First-principles data

At the r²SCAN molecular dynamics level, one impact of a neutral 35 eV Ar atom on reconstructed, unterminated β-Si₃N₄(0001) slab (incidence 0° from the normal, target 0.1 Å from the outermost atom, N, straight path 0.10 Å from N at the top and 1.47 Å from Si located 0.6 Å below the top, T_slab = 0 K, depth counted down from the host's highest atom, negative above) (remark: one trajectory, not a mean) shows a slab kinetic energy at 32.8 fs of 14.36 eV, a slab kinetic energy at 47.2 fs of 17.90 eV, a slab kinetic energy at 109.6 fs of 5.97 eV, a slab kinetic energy at 154.6 fs of 8.49 eV, a slab kinetic energy at 216 fs of 5.44 eV and a slab kinetic energy at 254.7 fs of 4.67 eV.
At the r²SCAN molecular dynamics level, one impact of a neutral 25 eV Ar atom on GaN(0001), with three Cl for every four top Ga atoms (incident along the normal, aimed at a point 0.1 Å from the highest atom, which is Cl, on a line that passes 0.13 Å from Cl 2.1 Å above the top and 0.40 Å from Ga at the top, slab at 0 K, depths below the host's highest atom, negative above it) (remark: the total energy wasn't well conserved; one trajectory, not a mean) shows a slab kinetic energy at 60.6 fs of 12.42 eV, a slab kinetic energy at 79.4 fs of 10.63 eV, a slab kinetic energy at 98.4 fs of 10.11 eV, a slab kinetic energy at 118 fs of 6.58 eV, a slab kinetic energy at 160.1 fs of 9.69 eV and a slab kinetic energy at 494.4 fs of 7.42 eV.